- AlH2(hfac) adsorbed on Al/Cu-terminated θ-CuAl2(101), hfac: hexafluoroacetylacetonate: rev-vdW-DF2 longest Al-O bond length within the adsorbate 1.87 Å, longest O-C bond length within the adsorbate 1.45 Å, longest C-C bond length within the adsorbate 1.53 Å, longest C-F bond length within the adsorbate 1.36 Å